OH-covered monoclinic HfO₂(1̄11) (2.3 terminal OH nm⁻², 2.3 bridging OH nm⁻²), band of the Mo-C stretch of C bonded to Mo and O (one mode per cell) at the reacting site after the step Mo(CO)6 → Mo(CO)5* + CO, 1.3 nm² cell
functional: rev-vdW-DF2
remark: not checked against measurements; the product may have lower forms
per-cell infrared absorption intensity for light polarized normal to the surface: 6.7 km/mol